DFT results

amorphous phase of In-Ga-Zn-O with 4:1:1 cation stoichiometry, O atom (bonded to 2 In and 1 Ga; 3.82 Å from the defect) at interstitial H (charge -1; as a hydroxyl; nearest metals Zn at 2.3 Å, In at 2.6 Å, In at 2.6 Å, Zn at 2.9 Å and In at 3.0 Å); LAK on r2SCAN geometries (remark: such values missed their lab check; a learned potential made the glass; it may ionize in a larger cell; metals trap two of the electrons, and in HSE06 such forms are almost never as stable as charge +1); ¹⁷O quadrupole coupling C_Q (eQV_zz/h) 3.98 MHz